DFT results

Crystal & Symmetry & Case & Theory & Remark & Result \\
\hline
intermetallic Sc₄Ru₂NiGa & R3̄m & Y-on-Sc substitution (next to 3 Ga, 1 Ni, 4 Ru and 6 Sc), 1/16 substitution & HSE06 & - & density of states within about 0.4 eV of the Fermi level 0.379 states/eV per atom \\
Hf2Ti5N7 & R-3m & O substituting for N (site 1 of 4), 14.3% O & MS-B86bl & - & density of states within about 0.4 eV of the Fermi level 0.391 states/eV per atom \\
intermetallic Lu₂AuCu & Pmc2₁ & - & rMS-RPBEl & - & density of states within about 0.4 eV of the Fermi level 0.679 states/eV per atom \\
Mg3Ga13 & Amm2 & - & r2SCAN+rVV10 & - & density of states within about 0.4 eV of the Fermi level 0.338 states/eV per atom \\
NbMo₃As₆ (niobium molybdenum arsenide) & Cm & neutral Nb-on-As antisite defect (site 6 of 6), 30-atom simulation cell & TM & - & density of states within about 0.4 eV of the Fermi level 0.471 states/eV per atom \\
Zr₂CoGe (zirconium cobalt germanide) & Pmc2₁ & - & r2SCAN & - & density of states within about 0.4 eV of the Fermi level 0.783 states/eV per atom \\
AgInSbS₄ & Imma & - & HSE06 & - & density of states within about 0.4 eV of the Fermi level 0.281 states/eV per atom \\
SnNbVS₆ (tin niobium vanadium sulfide) & P3m1 & P-on-S substitution (site 5 of 6), 4.17% P substitution & r2SCAN+rVV10 & doubtful: the cells may differ in a second way, such as a distortion that only some of them made, so their differences needn't come from the stated change & density of states within about 0.4 eV of the Fermi level 0.338 states/eV per atom; spin polarisation near the Fermi level 36.00 %; net spin moment of the cell 3.325 μB; largest spin moment on one atom 1.363 μB \\
Ta₆MoC₇ (tantalum molybdenum carbide) & C2/m & vanadium-on-Ta substitution (site 1 of 3), 1/18 substitution & TM & - & density of states within about 0.4 eV of the Fermi level 0.341 states/eV per atom \\
WRu3Si2 & P4/mmm & - & BLYP & - & density of states within about 0.4 eV of the Fermi level 0.452 states/eV per atom \\
intermetallic Nb₂CrMo₃ & R3̄m & - & rSCAN & - & density of states within about 0.4 eV of the Fermi level 1.038 states/eV per atom \\
K2NbRuO6 & Fm-3m & - & r2SCAN+rVV10 & - & density of states within about 0.4 eV of the Fermi level 0.462 states/eV per atom \\